formula & system & method & work function (0.7 per nm²) [eV] & mean Bader charge per adsorbate (0.7 per nm²) [e] & work function (2.2 per nm²) [eV] & mean Bader charge per adsorbate (2.2 per nm²) [e] & work function (3.7 per nm²) [eV] & mean Bader charge per adsorbate (3.7 per nm²) [e] \\
\hline
layer of adsorbed CH on Si-terminated C49 TiSi₂(021) (lattice parameters a < c < b) & 1.36 nm² surface supercell & rev-vdW-DF2 & 4.78 & -1.81 & 4.46 & -1.81 & 4.11 & -1.81 \\